crystal  symmetry  method  states at the Fermi level [per eV per atom]
Au₂Pd₃Mn  Cmmm, No. 65  r²SCAN  0.33
NiLa₆As₂  P6̄2m, No. 189  r2SCAN+rVV10  0.95
GaInNi  F4̄3m, No. 216  r²SCAN  0.41
RuY₅Sb₂  Pnma, No. 62  r2SCAN+rVV10  0.73
CoRhTe4  P21/c  r²SCAN  0.18
GaBaTeO₆  P3̄1c, No. 163  r²SCAN  0.69
Zr6InAl  Pm-3  r²SCAN  1.13
Al₄GaAg  P2/c, No. 13  r²SCAN  0.34
CoRu2Al3  P4/mmm  r²SCAN  0.63
Zn₆Hf₂Sc  P6/mmm, No. 191  r²SCAN  0.51
YRh2Si2  P4/nmm  r²SCAN  0.53
TiTaMn  Imma  r²SCAN  0.54